DFT results

Compound & Symmetry & Case & Method & Remark & Result \\
\hline
wurtzite AlN & P6_3mc, hexagonal & molybdenum dopant on an aluminum site (MoAl), charge 0, spin 1/2, about Cs symmetry, nucleus: Al with 4 N at 1.88 to 1.89 Å, 3.13 Å from the atom with the most spin, mean of 2 alike & hybrid DFT (HSE06) & the ground state is unsure; the isotropic part lacks core polarization & a_iso(²⁷Al) 16.6 MHz; ²⁷Al dipolar hyperfine coupling b (A∥ = a_iso + 2b) 1.57 MHz \\
Si–Ge bond cleavage in SiH2(GeH3)-GeH3 (a cluster model of SiGe) by HF in aqueous solution & - & with 4 extra explicit water molecules and 1 M etchant, via an associative route & LC-ωPBE-D3(BJ)/SMD//B3LYP-D4 & this method missed its lab check; a structure keeps a stray imaginary mode; ωB97M-V's barriers for Ge and SiGe are far above those from measured etch rates & effective activation Gibbs energy at 25 °C (maximum rise above the lowest preceding minimum, reactants included) 114.3 kJ mol⁻¹; log10(k_Eyring/s⁻¹) per bond at 25 °C with 1 mol/L etchant -7.2 \\